DFT results

WC run on Al3PtTaTi (space group Amm2) finished: enthalpy of formation = -0.55 eV per atom
DFT (PBEsol) run on Ga3Al2AsSb4 (space group Imm2), +0.75% uniaxial strain along [010] finished: lowest ω_opt(Γ) (< 0 if imaginary) = 44.67 cm^-1